At the SCAN+rVV10 level, hexagonal Ru3GaGe2 (P63/mmc, No. 194) (remark: doubtful: it includes the strain energy of another functional's geometry) shows a relative energy vs. the P6/mmm ordering with 60% heteroatomic pairs of 106.9 meV per atom.